CrIr₅ (101̄0) in P6̄2m, No. 189 (film thickness 4.1 Å) was studied in PBEsol, where its surface energy equals 3.6 J/m².
Within PBEsol, the Si_Zn defect in stannite CZGeS in I4̄2m, No. 121 (1 out of 4) (remark: doubtful) is found to have a net spin moment of the cell of 0.323 μB and a largest spin moment on one atom of 0.026 μB.
K2SrZn2Se3S in Cm was studied in HSE06, where its mean distance from S to its nearest neighbour equals 2.422 Å and its mean distance from Se to its nearest neighbour equals 2.453 Å.
Within r2SCAN+rVV10, an atomically thin sheet of InSbSe in Pm, No. 6 (1-layer) is found to have a cleavage energy of 0.3 J/m².
La₃Rh₂ in R3̄, No. 148 was studied in r2SCAN+SOC, where its density of states within about 0.4 eV of the Fermi level equals 0.786 states/eV per atom.
Within PBEsol+DMFT, a neutral Mo vacancy in CsFeMo2O8 in P-3 (36-atom cell) (remark: not the ground state) is found to have a largest lasting moment of a d shell in the paramagnet of 4.649 μB and a largest instantaneous moment of a d shell of 4.685 μB.
Within MACE-MPA-0 (machine-learned potential), the neutral V_Al defect in Sr₂Ga₃Al in P6̄m2, No. 187 (24-atom cell, chemical potentials of the pure elements) is found to have a formation energy of 1.2 eV.
The neutral K_Cs defect in CsK₂CdF₅ in Immm, No. 71 (36-atom cell, chemical potentials of the pure elements) was studied in HSE06 (remark: doubtful: it includes the strain energy of another functional's geometry), where its formation energy equals 0.2 eV.
Within PBEsol, a neutral Ba vacancy in Ba3Cr2S6 in R-3c (44-atom cell, from the pure elements) (remark: not the ground state) is found to have a formation energy of 5.0 eV.
A (101̄0)-oriented slab of cadmium(II) selenide (around 11 Å in thickness) was studied in MS2, where its ionization energy equals 5.8 eV.
A neutral Se vacancy (next to 2 Ti and 1 Zr) in a sheet of ZrTi3Se8 (36-atom cell) was studied in r2SCAN, where its height between the outermost atoms equals 3.302 Å, its mean outward shift of the defect site's first shell of neighbours equals 0.396 Å and its largest shift of a host atom equals 0.413 Å.
Within r2SCAN, the S_O defect (4-fold site) in Ni₃O₈ in R3̄, No. 148 (1 out of 24) (remark: not the ground state) is found to have a substitution energy of 0.8 eV.
SmPtSi (100) in I4₁md, No. 109 (film thickness 4.2 Å) was studied in SevenNet-0 (machine-learned potential), where its surface energy equals 1.2 J/m².
Within r2SCAN, Al₅As₃Sb₂ in R3m, No. 160 is found to have a theoretical smallest direct gap of 1.081 eV.
Au₂GaTe₃ (010) in Cc, No. 9 (film thickness 19.7 Å) was studied in r2SCAN, where its surface energy equals 0.3 J/m².
Within DD-PBE0, the Si_N defect (site 3 of 4) in Y₆ScInN₈ in P2/m, No. 10 (1 out of 16) is found to have a theoretical widest gap near the Fermi level of 0.442 eV, a theoretical gap between filled and empty levels of 0.442 eV, a net spin moment of the cell of 1 μB and a largest spin moment on one atom of 0.230 μB.
The neutral Bᵢ defect in Ba₂PtInO₆ in Fm3̄m, No. 225 (30-atom cell, chemical potentials of the pure elements) was studied in LDA (remark: doubtful: it includes the strain energy of another functional's geometry), where its formation energy equals -1.3 eV.
The (010) surface of Ga2Al2PSb3 in Cm (10.5 Å film) was studied in PBEsol, where its surface energy equals 0.6 J/m².
Within MACE-MPA-0 (machine-learned potential), GeSi₂ in Pmna, No. 53 is found to have a volume of 21 Å³ per atom.
Within r2SCAN, V₂Ru₃Ge₂ (112̄0) in R3m, No. 160 (film thickness 10.4 Å) is found to have a density of states within about 0.2 eV of the Fermi level of 0.481 states/eV per atom.
Within LDA, hexagonal tripotassium bismuthide (0001) in P6₃/mmc, No. 194 (film thickness 5.4 Å) is found to have an electron affinity of 1.3 eV.
Mg6ZnIn2 in P-62m was studied in r2SCAN+rVV10, where its formation energy equals -0.1 eV per atom.
Within HSE06, SrPd₂Bi₂ in P1̄, No. 2 is found to have a density of states within about 0.4 eV of the Fermi level of 0.384 states/eV per atom.
Within r2SCAN, the Cd_Sn defect in α-PbO2-type tin(IV) oxide (1 out of 8) is found to have a net spin moment of the cell of 2 μB and a largest spin moment on one atom of 0.274 μB.
The neutral Ru_Cu defect in Ba₃RuCu₂O₉ in P3̄m1, No. 164 (periodic cell with 30 atoms) was studied in r2SCAN+D3(BJ)-ATM, where its density of states within about 0.4 eV of the Fermi level equals 0.404 states/eV per atom, its spin polarisation near the Fermi level equals 40.04 %, its net spin moment of the cell equals 9.008 μB and its largest spin moment on one atom equals 1.532 μB.
BaSrIn₂Al₂Te₈ in P422, No. 89 was studied in HSE06, where its density equals 4.947 g/cm³, its mean distance to the nearest neighbour equals 2.796 Å, its lattice constant a equals 8.542 Å, its lattice constant c equals 7.035 Å, its mean distance from Ba to its 8 nearest neighbours equals 3.601 Å and its mean distance from Sr to its 8 nearest neighbours equals 3.517 Å.
Within HSE06, the Ba_La defect in Mg₂LaNbN₄ in Pmn2₁, No. 31 (1 out of 4) is found to have a substitution energy of 3.7 eV.
Within r2SCAN, a neutral vanadium antisite on the Cu site in V₂Ir₉Cu in P4/mmm, No. 123 (periodic cell with 48 atoms) is found to have a mean outward shift of the defect site's first shell of neighbours of -0.021 Å and a largest shift of a host atom of 0.059 Å.
Sr₂CaO₃ (101̄0) in P3̄m1, No. 164 (film thickness 6.1 Å) was studied in r2SCAN, where its surface energy equals 1.6 J/m².
Within WC, the Pd_Nb defect in bcc columbium (1 out of 32) (remark: doubtful: it includes the strain energy of another functional's geometry) is found to have a substitution energy of -0.7 eV.
Within vdW-DF2, the neutral V_Pd defect (12-fold site) in HfPd₅Zn in P4/mmm, No. 123 (periodic cell with 28 atoms) is found to have a density of states within about 0.4 eV of the Fermi level of 0.377 states/eV per atom.
B1 gallium monoarsenide was studied in PBEsol, where its density of states within about 0.4 eV of the Fermi level equals 0.486 states/eV per atom.